Simulation summary

With DD-PBE0 on HSE06 geometries, we obtain for a vacant Ga site in gallium(III) arsenide (GaAs) (charge 0, spin 3/2, about C3v symmetry, nucleus: As with 4 Ga at 2.45 to 2.47 Å, 4.02 Å from the atom with the most spin, mean of 3 alike) (remark: rough, as it's sensitive to the k-mesh) a ⁷⁵As nuclear quadrupole coupling constant of 17.8 MHz.
With PBEsol on HSE06 geometries, we obtain for the Cl–vacancy complex (Cl(C)–Va(Si)) in 4H-silicon carbide (4H polytype, charge +1, spin 1, on the hexagonal site of Si and the quasi-cubic site of C, about Cs symmetry) a total spin population on the C atoms of 1.80 electrons, a total spin population on the Cl atoms of 0.03 electrons and a total spin population on the Si atoms of 0.17 electrons.
With LAK on r2SCAN geometries, we obtain for an O atom (bonded to 1 Ga and 3 Zn; 3.55 Å from the defect) at interstitial H (charge -1; as a hydroxyl; nearest metals Zn at 2.4 Å, Ga at 2.4 Å, Zn at 2.6 Å, Ga at 2.9 Å and Zn at 3.2 Å) in a-In–Ga–Zn–O with cation ratio In:Ga:Zn = 1:3:6 (remark: such values missed their lab check; a learned potential made the glass; it may ionize in a larger cell; metals trap two of the electrons, and in HSE06 such forms are almost never as stable as charge +1) an oxygen-17 quadrupolar coupling C_Q of -2.95 MHz.
With transition-state theory on HSE06-D3(BJ)//r2SCAN+rVV10 (no better than guessing on published processes), we obtain for the initial uptake of Ge2H6 with no inhibitor on chlorine-terminated silicon (100) (2×1, one chlorine per dimer atom) compared to amorphous SiO2 with 4.1 OH groups per square nanometer (precursor at 10 Pa) (remark: r2SCAN+rVV10 missed its lab check on sticking probabilities; first steps on ideal surfaces, not a film's selectivity; one patch of a glass that a learned potential made; the limits are for a further step that takes 1 s or no time; the slab has a lower form; this approach missed its lab check on selectivity; uptake on Cl-terminated Si may be too low) a lower bound on log10 of the uptake rate on chlorine-terminated silicon relative to SiO2 at 400 °C of -7.1, a lower bound on log10 of the uptake rate on chlorine-terminated silicon relative to SiO2 at 500 °C of -7.9, a lower bound on log10 of the uptake rate on chlorine-terminated silicon relative to SiO2 at 600 °C of -8.6, an upper bound of log₁₀ of the uptake rate on chlorine-terminated silicon relative to SiO2 at 400 °C of -0.1, an upper bound of log₁₀ of the uptake rate on chlorine-terminated silicon relative to SiO2 at 500 °C of 0.0 and an upper bound of log₁₀ of the uptake rate on chlorine-terminated silicon relative to SiO2 at 600 °C of 0.0.
With rev-vdW-DF2, we obtain for adsorbed W(CH3)6 on W(110) (remark: this method missed its lab check) an E_ads (negative if bound) of -0.84 eV and a formation energy relative to W(s), CH4(g) and H2(g) of 6.40 eV.
With r2SCAN ΔSCF on r2SCAN+rVV10 geometries, we obtain for a surface Si atom (bonded to 2 Si and 4 Ti, and to C of the adsorbate; 0.1 Å above the adsorbate-free surface's top heavy atom) beside intact adsorbed EtCOOH on bare C54-TiSi2(001) (coverage 0.64 per nm²) (remark: its lab check passed, but had no case like this; the thin slab distorts; the surface is metastable, as it has a lower form; a bond of the surface opens) a Si 2p3/2 binding energy (referenced to the Fermi level, calibrated to one measured line) of 99.31 eV, a Si 2p3/2 core-level shift with respect to the substrate line of 0.34 eV, a Si 2p3/2 BE shift from the substrate line (initial-state part only) of 0.29 eV and a final-state (screening) contribution to the Si 2p3/2 binding energy shift from the substrate line of 0.05 eV.
Calculations on a slab model of the orthorhombic Pca21 HfO2 (001) surface (free-standing, 6 cation layers) (polar axis c, with 2 × (OH⁻ added on the positive face and H⁺ added on the negative face) per 26 Å² cell, faces named by its polarization as cut) with LDA on r2SCAN+rVV10 geometries (remark: not checked against measurements; the film left that phase as it relaxed, and what it became depends on the search) yield a surface excess energy per unit area relative to the parent crystal and gaseous H2O at 0 K, averaged over both sides of 0.255 J/m² and a total energy referenced to the bulk monoclinic (P21/c) crystal and isolated H2O molecules at T = 0 K of 118.2 meV per cation.
Calculations on YPdAl (space group Pnma) (r2SCAN structure, axes b < a < c) with HSE06 + Boltzmann transport with a constant mean free path (remark: the same calculation in r2SCAN missed its lab check) yield a 295 K Hall concentration (unsigned, from the mean Hall coefficient) of 3.92 ×10²² cm⁻³ and a Hall mobility μ_H at 295 K per nanometer of mean free path of 0.796 cm²/(V s).
Calculations on a surface Cu atom (bonded to 9 Cu, and to C of the adsorbate; 0.1 Å above the adsorbate-free surface's top heavy atom; Cu-Cu 2.50 to 2.59 Å, Cu-adsorbate C 2.40 Å; one of 2 alike) beside reacted Cr(CO)6 (split into C5CrO5 (on Cu) and CO (on Cu)) on adsorbate-free Cu(111) (coverage 1.14 per nm²) with PBEsol ΔSCF on r2SCAN+rVV10 geometries (remark: its lab check passed, but had no case like this; other products may be lower) yield a Cu 2p3/2 binding energy (referenced to the Fermi level, calibrated to one measured line) of 932.66 eV and a Cu 2p3/2 core-level shift with respect to the substrate line of -0.15 eV.
Calculations on gaseous TiHF (name: fluorohydridotitanium) with ωB97M-V//ωB97X-D3(BJ) (remark: not checked against measurements; spin-contaminated) yield a vertical electron affinity EA_v of 0.64 eV.
Calculations on a random distribution of interstitial hydrogen in scandium trialuminide (Al3Sc) (space group Pm-3m) (12.0 per 100 lattice sites, begun on the site that a learned potential chose) with r2SCAN on PBEsol geometries (remark: the interstitials may not be on their most stable site) yield an approx. Sc share of PDOS(E_F) of 64 %, an approx. Al share of PDOS(E_F) of 34 % and an approx. H share of PDOS(E_F) of 2 %.
Calculations on Mo vacancy in Mo5Si3 (space group I4/mcm) (site of multiplicity 4 and symmetry -42m) with r²SCAN yield a relaxation volume in a 128-site supercell of -7.2 Å³.
Calculations on the ligand transfer F* + AlCl(CH3)2 → Cl* + AlF(CH3)2, which hands Cl to a top Al atom (originally bonded to 3 O and 3 F) on fluorinated α-Al2O3 (0001) surface with an F coverage of 15.3 nm⁻² (1.37 nm² cell) with r2SCAN+rVV10 (remark: this method missed its lab check on barriers; a surface atom is also pulled from its site) yield an E_a from the adsorbed state of 1.43 eV, a transition-state energy vs. reactants at infinite separation of 1.03 eV and a reverse reaction barrier with the products still adsorbed of 0.32 eV.
Calculations on CoCl adsorbed on Co/Si-terminated CoSi(100) with rev-vdW-DF2 (remark: this method missed its lab check) yield a formation energy relative to Co(s), HCl(g) and H2(g) of -0.84 eV.
With optB88-vdW//r2SCAN+rVV10, we obtain for MoO2Cl2 adsorbed on a full inhibitor layer of (dimethylamino)trimethylsilane (bound by SiMe3(NMe2) + H* → SiC3H9* + C2H7N; 3.4 per nm²), less one molecule per cell, on 2×1 reconstruction of Si(100) with one OH and one H coadsorbed on each dimer and OH at the same end of every dimer in a row (1.18 nm² cell) (remark: not checked against measurements) an adsorption energy for molecular (undissociated) adsorption, negative if favorable of -0.89 eV.
Calculations on gaseous BrCl (name: bromine monochloride) with binary-encounter-Bethe (BEB) theory on Hartree-Fock orbitals with an ωB97M-V threshold (remark: not checked against measurements) yield a total cross section for ionization by electron impact at 100 eV of 6.79 Å², a total cross section for ionization by electron impact at 200 eV of 5.15 Å², a total cross section for ionization by electron impact at 500 eV of 2.91 Å² and a total cross section for ionization by electron impact at 1000 eV of 1.74 Å².
With ωB97X-D3(BJ), we obtain for gaseous TeF4⁻ (doublet, anion of: tellurium tetrafluoride) a Te–F distance (center to ligand) of 2.017 Å, a minimum F-Te-F angle of 89 deg and a largest F–Te–F bond angle of 165 deg.
With transition-state theory on RPBE, we obtain for a lone Zr ad-atom on Co(0001) (remark: the same calculation in r2SCAN+rVV10 missed its lab check on barriers) a hopping rate per path in the easiest direction at 25 °C of 1.2e+09 s⁻¹, a hopping rate per path in the easiest direction at 100 °C of 5.5e+09 s⁻¹, a hopping rate per path in the easiest direction at 250 °C of 3e+10 s⁻¹ and a hopping rate per path in the easiest direction at 400 °C of 7.6e+10 s⁻¹.
Calculations on the reaction PH3(g) + CH3* → PH2* + CH4(g) (exchange with a surface group; the molecule's H atom bonds to the surface group's C atom, and the rest of the molecule stays on the surface) at a surface Ga atom on otherwise bare GaP(001)(2×4) mixed-dimer surface (a neighbouring P bears H, 2.36 nm² cell) with ωB97M-V//r2SCAN+rVV10 (remark: not checked against measurements) yield an E_a from the adsorbed state of 2.19 eV, a saddle-point energy relative to the separated reactants of 1.59 eV and a reverse activation barrier measured from the adsorbed final state of 2.53 eV.
With r2SCAN+rVV10, we obtain for P21/c HfO2 with 12.5% of the cations replaced by Dy, charge-balanced by O vacancies at 3.12% site concentration (stress-free, one quasi-random Hf28Dy4O62 cell) (remark: not checked against measurements) a polycrystalline bulk modulus in the Hill approximation of 191 GPa and a G_VRH of 93 GPa.
Calculations on a Zn atom (bonded to 4 O; 2.77 Å from the defect) at an O vacancy holding one H (charge +1; as H on metal; the missing O was bonded to 1 Ga and 3 Zn; nearest metals Ga at 1.8 Å, Zn at 2.1 Å, Zn at 2.3 Å, Zn at 2.8 Å and Zn at 2.9 Å) in amorphous phase of InGaZnO4 (270 K/ps quench) with HSE06 on r2SCAN geometries (remark: such values missed their lab check; a learned potential made the glass) yield a ⁶⁷Zn C_Q of 34.8 MHz.
Calculations on Cr on the Si site in zincblende Ge0.5Si0.5 (ordered model, neutral, 2 unpaired electrons, 1e20 defects/cm³) with HSE06 (partly with r2SCAN force constants) + T-matrix and Boltzmann transport (remark: the same calculation in r2SCAN missed its lab check; leaves out scattering by the defect's spin or reorientation; from a small supercell, whose images affect the defect strongly; the real, disordered material conducts heat much less well) yield a mean phonon-defect scattering rate τ⁻¹ at 0.5 THz from the mass perturbation V_M alone of 0.0010 ns⁻¹, a mean phonon-defect scattering rate τ⁻¹ at 1 THz from the mass perturbation V_M alone of 0.018 ns⁻¹, a mean phonon-defect scattering rate τ⁻¹ at 1.5 THz from the mass perturbation V_M alone of 0.11 ns⁻¹, a mean phonon-defect scattering rate τ⁻¹ at 2 THz from the mass perturbation V_M alone of 0.51 ns⁻¹, a mean phonon-defect scattering rate τ⁻¹ at 3 THz from the mass perturbation V_M alone of 6.4 ns⁻¹ and a mean phonon-defect scattering rate τ⁻¹ at 4 THz from the mass perturbation V_M alone of 4.3 ns⁻¹.
With r2SCAN-D4/SMD//B3LYP-D4, we obtain for the aqueous oxidation of the Si-Ge bond of Si(GeH3)(OH)2-GeH3 (a cluster model of SiGe) by H2SO5 (3 further explicit waters, etchant at 1 mol/L, its parts already together, one-step oxidation) (remark: this method missed its lab check; a structure keeps a stray imaginary mode; ωB97M-V's barriers for Ge and SiGe are far above those from measured etch rates) a ΔG‡ at 25 °C (maximum rise in G from the reactants or any prior minimum) of 48.2 kJ/mol and a log10 of the pseudo-first-order Eyring rate constant per bond in s⁻¹ at 25 °C and 1 mol/L preassociated etchant of 4.3.
With PBEsol + Boltzmann transport with a constant mean free path, we obtain for NaPd3Si2 (space group Imm2) (r2SCAN structure, axes c < a < b) (remark: the same calculation in r2SCAN missed its lab check) a 295 K Hall concentration (unsigned, from the mean Hall coefficient) of 1.26 ×10²² cm⁻³ and a Hall mobility μ_H at 295 K per nanometer of mean free path of 1.81 cm²/(V s).